Computed values

| Formula | Symmetry | System | Functional | Near-Fermi-level density of states (DOS, window half-width ≈ 0.2 eV) [states/eV per atom] |
|---|---|---|---|---|
| InGa₃N₃As | P3m1, no. 156 | uniaxial strain ε = +2.4% along [0001] | MS2 | 0.110 |